1. hawleyite (cadmium monosulfide), interstitial Pt atom: HSE06 shortest Pt–S separation, defect charge +2 2.46 Å, shortest Pt–S separation, defect charge +1 2.23 Å, shortest Pt–S separation, defect charge 0 2.28 Å